Computed values

PET-OMAD-S (machine-learned potential) predicts that Zn4SSe3 in P3m1 (-0.5% biaxial strain in the (0001) plane) has a strain energy of 0.441 meV/atom and an average in-plane stress (tensile positive) of -0.660 GPa. vdW-DF2 gives AlGaB2P4 in Amm2, #38 (-2% biaxial strain in the (001) plane) a strain energy of 8.691 meV/atom and an average in-plane stress (tensile positive) of -4.241 GPa. r²SCAN predicts that Cs4FrHBr4 in I4/m, #87 (+3% uniaxial strain along [100], other dimensions held) has a strain energy of 2.644 meV/atom and a uniaxial stress (+ tensile, − compressive) of 0.577 GPa. AM05 predicts that TlLiCs2Cl6 in Fm-3m, #225 (+1% biaxial strain in the (001) plane) has a strain energy of 0.344 meV/atom and an average in-plane stress (tensile positive) of 0.216 GPa. BEEF-vdW predicts that Ti3Si4C7 in R3m (-1% biaxial strain in the (10-10) plane) has a strain energy of 3.061 meV/atom and an average in-plane stress (tensile positive) of -4.179 GPa. WC predicts that KNa2ZnH5 in Immm (-0.5% biaxial strain in the (001) plane) has a strain energy of 0.145 meV/atom and an average in-plane stress (tensile positive) of -0.363 GPa. GGA-PBEsol predicts that PbSe2 in I4/mcm, #140 (+0.75% biaxial strain in the (001) plane) has a strain energy of 0.814 meV/atom and an average in-plane stress (tensile positive) of 0.662 GPa. r2SCAN+D3(BJ)-ATM predicts that KAsF4 in C2, #5 (+0.75% biaxial strain in the (001) plane) has a strain energy of 0.172 meV/atom and an average in-plane stress (tensile positive) of 0.221 GPa. PET-OMat-S (machine-learned potential) predicts that Pb5S4Te in R-3m (-1% biaxial strain in the (11-20) plane) has a strain energy of 1.458 meV/atom and an average in-plane stress (tensile positive) of -0.846 GPa. SevenNet-0+D3(BJ) (machine-learned potential) gives BiSb3STe5 in Pm, #6 (+2.4% uniaxial strain along [001], other dimensions held) a strain energy of 2.569 meV/atom and a uniaxial stress (+ tensile, − compressive) of 0.998 GPa. r2SCAN+SOC gives Be2Zn2TeSe3 in Pm (-2% biaxial strain in the (100) plane) a strain energy of 8.143 meV/atom and an average in-plane stress (tensile positive) of -3.168 GPa. PET-OMat-S+D3(BJ) (machine-learned potential) gives Al3PAs2 in I-4m2, #119 (+0.8% biaxial strain in the (110) plane) a strain energy of 0.939 meV/atom and an average in-plane stress (tensile positive) of 0.867 GPa.